Simulation summary

Compound	Space group	System	Theory	Formation energy [eV per atom]
CuZr<sub>2</sub>O<sub>5</sub>	P2<sub>1</sub>/c	-	r2SCAN+U+rVV10	-2.99
Na2La2Ag(BO3)3	Ima2	-	DFT-r2SCAN	-2.70
BaBiCl<sub>5</sub>	C2/c	-	HSEsol	-1.74
Sr<sub>2</sub>Sc<sub>7</sub>Hf<sub>2</sub>In<sub>3</sub>C<sub>3</sub>O<sub>2</sub>	P4mm	-	DFT-r2SCAN	-1.22
TiIr<sub>15</sub>	Im-3m	nonmagnetic calculation	DFT-r2SCAN	-0.16
strontium metagermanate	P-1	-	HSEsol	-2.44
NaW3S7	P1	-	r2SCAN+rVV10	-0.88
YNiGe	Pnma	-	DFT-PBEsol	-0.86
Pb<sub>2</sub>Mn<sub>2</sub>O<sub>7</sub>	Fd-3m	-	DFT-r2SCAN	-1.54
Ag3InF6	R-3	-	r2SCAN+rVV10	-1.82
barium ruthenium trioxide	Cmcm	-	DFT-r2SCAN	-1.77
Na<sub>9</sub>Al<sub>7</sub>O<sub>14</sub>	P-3m1	-	DFT-r2SCAN	-2.56